Cl_O substitutional defect in an Ru(0001)/amorphous Al$_2$O$_3$/Ru(0001) metal-insulator-metal stack, amorphous Al$_2$O$_3$ region, 8.4 Å away from the last atomic plane of the electrode at interface 1, bonded to 3×Al, 10.5×10¹³ cm⁻² / DFT (r2SCAN) (remark: one site in one model; includes another atom's leaving its site) / charge state at the electrode's Fermi level 1 e / number of Bader electrons that the electrode gains from the defect 0.38 / Bader charge of the Cl atom -0.86 e / length of the Cl atom's shortest bond, to Al 2.250 Å
N-for-O substitution in a monoclinic HfO$_2$(010) stack with TiN(001) electrodes on both sides and 3.7 extra O per nm², interface 1, m-HfO$_2$ side, 7.3 Å from the electrode's surface plane, site bonded to 3 Hf, 9.4×10¹³ /cm² / hybrid DFT (HSE06) (remark: one site in one model) / charge state at the electrode's Fermi level -1 e / number of Bader electrons that the electrode gains from the defect -0.44 / length of the N atom's shortest bond, to Hf 1.980 Å / Bader charge of the N atom -1.72 e
Si on Hf's site in a stack of monoclinic HfO2(010) between Mo(110) electrodes with 5.6 more O per nm², 10.6 Å from the electrode's outer plane at interface 2, in the monoclinic HfO2, at a site bonded to 7 O, 9.4×10¹³ per cm² / DFT (r2SCAN) (remark: one site in one model) / charge state at the electrode's Fermi level 0.00 e / number of Bader electrons that the electrode gains from the defect 0.02 / Bader charge of the Si atom 3.29 e / length of the Si atom's shortest bond, to O 1.640 Å